First-principles data

Calculations on the orthorhombic Ag$_2$SeO$_4$ (001)/cubic Si (111) heterojunction with r2SCAN+rVV10 with HSE06 band edges yield a band offset VBM(Ag$_2$SeO$_4$) − VBM(Si) of -1.21 eV and a band offset CBM(Ag$_2$SeO$_4$) − CBM(Si) of -0.289 eV.
Calculations on Pmc21 AlInN2(100) [wurtzite (11-20)] on P63/mmc WSe2(0001) with r2SCAN+rVV10 with HSE06 band edges yield a band offset VBM(AlInN$_2$) − VBM(WSe$_2$) of -0.431 eV and a band offset CBM(AlInN$_2$) − CBM(WSe$_2$) of 0.669 eV.
With r2SCAN+rVV10 with HSE06 band edges, we obtain for R-3 ZnSnF6(11-20) on P42/mnm MgF2(100) a band offset VBM(ZnSnF$_6$) − VBM(MgF$_2$) of 0.237 eV and a band offset CBM(ZnSnF$_6$) − CBM(MgF$_2$) of -3.07 eV.
Calculations on the cubic ScNiBi (110)/cubic GaP (110) heterojunction with r2SCAN+rVV10 with HSE06 band edges yield a band offset VBM(ScNiBi) − VBM(GaP) of 1.11 eV and a band offset CBM(ScNiBi) − CBM(GaP) of -0.903 eV.
With r2SCAN+rVV10 with HSE06 band edges, we obtain for C2/m As2Te3(001) on F-43m ZnS(100) a band offset VBM(As$_2$Te$_3$) − VBM(ZnS) of 0.711 eV and a band offset CBM(As$_2$Te$_3$) − CBM(ZnS) of -2.03 eV.
Calculations on P4mm PbTiO3(100) on Pnma CaSnO3(010) with r2SCAN+rVV10 with HSE06 band edges yield a band offset VBM(PbTiO$_3$) − VBM(CaSnO$_3$) of 1.46 eV and a band offset CBM(PbTiO$_3$) − CBM(CaSnO$_3$) of 0.112 eV.
Calculations on the cubic SnTe (110)/orthorhombic MoO$_3$ (100) heterojunction with r2SCAN+rVV10 with HSE06 band edges yield a band offset VBM(SnTe) − VBM(MoO$_3$) of 3.31 eV and a band offset CBM(SnTe) − CBM(MoO$_3$) of 0.366 eV.
With r2SCAN+rVV10 with HSE06 band edges, we obtain for I-42m Cu2CdGeSe4(001) on Fm-3m SrO(100) a band offset VBM(Cu$_2$CdGeSe$_4$) − VBM(SrO) of 0.703 eV and a band offset CBM(Cu$_2$CdGeSe$_4$) − CBM(SrO) of -3.24 eV.